crystal; case; functional; remark; quadrupole coupling C_Q of ¹⁷O [MHz]; field-gradient asymmetry η
amorphous InGaZnO4 of low density (5.24 g/cm³); "O atom (bonded to 1 In, 1 Ga and 1 Zn; 3.04 Å from the defect) at an O vacancy (charge 0; the missing O was bonded to 2 Ga and 2 Zn; nearest metals Ga at 1.5 Å, Ga at 1.6 Å, Zn at 2.5 Å, Zn at 3.3 Å and Zn at 3.6 Å)"; r2SCAN meta-GGA; "such values missed their lab check; a learned potential made the glass"; -4.42; 0.88